Simulation summary

CCSD(T)//PBE0-D3(BJ) predicts that the gas-phase reaction InMe3 + HF → InMe2F + CH4 (remark: not checked against measurements) has a reaction enthalpy at 298 K of -110.1 kJ mol⁻¹.

ωB97M(2)//PBE0-D3(BJ) predicts that the gas-phase reaction Co(iPr-dad)2 → Co(CH3CH(CH3)NCHCHNCHCH3)(iPr-dad) + CH3 (iPr-dad: 1,4-diisopropyl-1,4-diazabutadiene) (remark: not checked against measurements) has a reaction enthalpy at 298 K of 224.2 kJ mol⁻¹.

r²SCAN-D4//ωB97X-D3(BJ) predicts that the gas-phase reaction MoCl5 + cyclo[NHSiH2NHSiH2] → Mo(cyclo[NSiH2NHSiH2])Cl4 + HCl (second reactant: a molecular model of a silazane ring of two Si; surface modeled: silicon nitride) (remark: not checked against measurements; a structure keeps a stray imaginary mode) has an enthalpy of reaction at 298 K of -37.8 kJ mol⁻¹.

r²SCAN-D4//PBE0-D3(BJ) gives the gas-phase reaction ZrH4 + HF → ZrH3F + H2 (remark: not checked against measurements) a reaction enthalpy at 298 K of -252.3 kJ mol⁻¹.

ωB97M-V//ωB97X-D3(BJ) predicts that the gas-phase silylation RhCl(PF3)2 + SiH4 → Rh(SiH3)(PF3)2 + HCl (remark: not checked against measurements) has an enthalpy of reaction at 298 K of 39.5 kJ mol⁻¹, a ΔG of reaction at 100 °C and 1 bar of 37.2 kJ mol⁻¹, a ΔG of reaction at 200 °C and 1 bar of 36.1 kJ mol⁻¹, a ΔG of reaction at 300 °C and 1 bar of 34.9 kJ mol⁻¹ and a ΔG of reaction at 400 °C and 1 bar of 33.5 kJ mol⁻¹.

r²SCAN-D4//ωB97X-D3(BJ) predicts that the gas-phase ligand exchange MoO2Cl2 + Al(N(CH3)2)3 → MoO2(N(CH3)2)Cl + Al(N(CH3)2)2Cl (remark: not checked against measurements) has an enthalpy of reaction at 298 K of -72.9 kJ mol⁻¹.

ωB97M(2)//PBE0-D3(BJ) predicts that the gas-phase reaction SnBr4 + H2S → SnBr3(SH) + HBr (remark: not checked against measurements) has a reaction enthalpy at 298 K of 35.7 kJ mol⁻¹.

CCSD(T)//ωB97X-D3(BJ) gives the protonolysis reaction NbI5(g) + N2H4(g) → Nb(NH2NH)I4(g) + HI(g) (remark: the same calculation in ωB97M-V missed its lab check on transition metals' reaction enthalpies) an enthalpy of reaction at 298 K of -50.7 kJ mol⁻¹.

r²SCAN+rVV10//PBE0-D3(BJ) gives the gas-phase reaction Ir(EtCp)(CO)2 → Ir(EtCp)(CO) + CO (remark: not checked against measurements; a ground state's spin is unsure) a reaction enthalpy at 298 K of 297.3 kJ mol⁻¹.

PBE0-D3(BJ) predicts that the gas-phase reaction SiH3(NHMe) → SiH2 + MeNH2 (remark: not checked against measurements) has a reaction enthalpy at 298 K of 280.8 kJ mol⁻¹ and a reaction entropy change at 298 K, 1 bar of 142 J/(mol K).

r²SCAN-D4//PBE0-D3(BJ) predicts that the gas-phase reaction W(O)HF3 → WOF2 + HF (remark: not checked against measurements) has a reaction enthalpy at 298 K of 224.3 kJ mol⁻¹.

r²SCAN+rVV10//PBE0-D3(BJ) gives the gas-phase reaction CH3C(O)CHCO → OCCHCO + CH3 (remark: not checked against measurements) a reaction enthalpy at 298 K of 318.3 kJ mol⁻¹.

CCSD(T)//PBE0-D3(BJ) gives the gas-phase reaction As(NMe2)3 + HF → AsF(NMe2)2 + HNMe2 (remark: not checked against measurements) a reaction enthalpy at 298 K of -40.1 kJ mol⁻¹.

PBE0-D3(BJ)//ωB97X-D3(BJ) gives the vapor-phase conversion of NbCl5 and SiCl3 into NbCl4 and SiCl4 by an abstraction mechanism (remark: the same calculation in ωB97M-V missed its lab check on transition metals' reaction enthalpies) an enthalpy of reaction at 298 K of -165.1 kJ mol⁻¹.

ωB97M-V//PBE0-D3(BJ) predicts that the gas-phase reaction Al(nPr)Cl2 → AlHCl2 + propene (remark: not checked against measurements) has a reaction enthalpy at 298 K of 121.9 kJ mol⁻¹, a Gibbs free energy of reaction at 298 K and 1 bar of 76 kJ mol⁻¹, a Gibbs free energy of reaction at 500 K and 1 bar of 42 kJ mol⁻¹ and a Gibbs free energy of reaction at 700 K and 1 bar of 8 kJ mol⁻¹.

r²SCAN-D4//ωB97X-D3(BJ) gives the gas-phase ligand exchange RuOF4 + AlCl3 → RuOClF3 + AlCl2F (remark: not checked against measurements) an enthalpy of reaction at 298 K of -59.1 kJ mol⁻¹.